Simulation summary

Fe3Si [Fm-3m] by PBEsol → electron phonon coupling lambda (carriers by spin, minority) 0.36, transport electron phonon coupling (carriers by spin, minority) 0.37
SrCuV2O7 [Pnma] by r2SCAN (remark: has imaginary modes; without LO-TO splitting) → highest zone-center phonon frequency 1053 cm⁻¹
WCoGdNaO6 [P21, no. 4] by r²SCAN+U and HSE06 → electronic permittivity 4.35, ionic permittivity 13.2, refractive index 2.09, birefringence 0.064, reflectance below the gap 0.124, electronic polarisability 14.7 Å³ per formula unit
Ag2BaSiSe4 [I222, no. 23] by r²SCAN+SOC (remark: The undoped crystal's own electrons and holes change the coefficient by 10 μV/K or more up to 10¹⁸ per cm³ at 900 K, and the second set's often at heavier doping and lower temperature too. Those values hang on the gap, and on giving electrons and holes the same relaxation time. r2SCAN usually makes a gap too narrow. HSE06 gives these bands a gap of 1.23 eV) → undoped Seebeck coefficient with scattering by density of states (600 K) -360 μV/K, undoped Seebeck coefficient with scattering by density of states (900 K) -214 μV/K
CuLaBaS3 [Pnma, no. 62], holes in the valence band by r²SCAN+SOC (remark: The undoped crystal's own electrons and holes change the coefficient by 10 μV/K or more up to 10¹⁸ per cm³ at 900 K, and the second set's often at heavier doping and lower temperature too. Those values hang on the gap, and on giving electrons and holes the same relaxation time. r2SCAN usually makes a gap too narrow. HSE06 gives these bands a gap of 1.92 eV) → Seebeck coefficient at 600 K (doping 1e+18 per cm³) 739 μV/K, Seebeck coefficient at 600 K (doping 1e+19 per cm³) 541 μV/K, Seebeck coefficient at 600 K (doping 1e+20 per cm³) 349 μV/K, Seebeck coefficient at 600 K (doping 1e+21 per cm³) 182 μV/K
ZrMg2O4 [C2/m, no. 12], at a temperature of 300 K by r2SCAN → lattice thermal conductivity within one 100 nm grain (a) 4.4 W/(m K), lattice thermal conductivity within one 100 nm grain (b) 10 W/(m K), lattice thermal conductivity within one 100 nm grain (c) 6.0 W/(m K)
scheelite-type YAsO4 [I41/a, no. 88] by r2SCAN → highest phonon frequency 892 cm-1, highest longitudinal phonon frequency at gamma 892 cm-1, mean phonon frequency 405 cm-1, Debye temperature of the mean phonon frequency 777 K, widest phonon gap 195 cm-1, zero point energy 75.4 meV/atom
Bi3TeO9B [P63, no. 173], at a temperature of 600 K by r2SCAN → lattice thermal conductivity within one 100 nm grain (a) 1.1 W/(m K), lattice thermal conductivity within one 100 nm grain (b) 1.1 W/(m K), lattice thermal conductivity within one 100 nm grain (c) 1.3 W/(m K)
TaCuO3 [C2/m, no. 12], negative charge carriers (e⁻) by r²SCAN+SOC → Seebeck coefficient at 300 K (doping 1e+18 per cm³) -736 μV/K, Seebeck coefficient at 300 K (doping 1e+19 per cm³) -538 μV/K, Seebeck coefficient at 300 K (doping 1e+20 per cm³) -340 μV/K, Seebeck coefficient at 300 K (doping 1e+21 per cm³) -141 μV/K
Au2SrP4 [Fddd, no. 70] by r²SCAN+SOC (remark: The undoped crystal's own electrons and holes change the coefficient by 10 μV/K or more up to 10¹⁸ per cm³ at 300 K, up to 10¹⁹ at 600 K and up to 10²⁰ at 900 K, and the second set's often at heavier doping and lower temperature too. Those values hang on the gap, and on giving electrons and holes the same relaxation time. r2SCAN usually makes a gap too narrow. HSE06 gives these bands a gap of 0.45 eV) → undoped Seebeck coefficient with scattering by density of states (300 K) -104 μV/K, undoped Seebeck coefficient with scattering by density of states (600 K) 77 μV/K, undoped Seebeck coefficient with scattering by density of states (900 K) 128 μV/K
Li2BeSiO4 [Pc], electrons by HSE06+SOC → Seebeck coefficient at 900 K (doping 1e+18 per cm³) -563 μV/K, Seebeck coefficient at 900 K (doping 1e+19 per cm³) -366 μV/K, Seebeck coefficient at 900 K (doping 1e+20 per cm³) -179 μV/K
MnH2CPO6 [C2/m, no. 12] by HSE06 → electronic permittivity 2.57, refractive index 1.60, birefringence 0.099, reflectance below the gap 0.054, electronic polarisability 9.50 Å³ per formula unit